Task: estimate the BEEF-vdW on rescaled rev-vdW-DF2 geometries result for C diffusion in Ir toward the stepped (211) surface (1.4 C atoms/nm², from its most stable site up to 2.15 Å deep to that on the surface).
Answer: Ea (overall, without ZPE) 0.06 eV